Simulation summary

[r²SCAN] orthorhombic Y3Pd4Sn4 [Immm]: Sn 5p orbital occupancy per atom = 2.9, barycentre of the filled part of the Sn 5p band referenced to the Fermi energy = -2.97 eV